[r2SCAN + spin-orbit coupling] Ca4SbAsO (No. 107), conduction-band electrons: maximum S²σ/τ at 300 K = 2.9 ×10¹⁰ W/(m K² s), maximum S²σ/τ at 600 K = 9.4 ×10¹⁰ W/(m K² s), maximum S²σ/τ at 900 K = 20 ×10¹⁰ W/(m K² s)
[GGA-PBEsol] Gd4Zr3O12 (P-1): highest LO frequency of the IR-active modes = 687 1/cm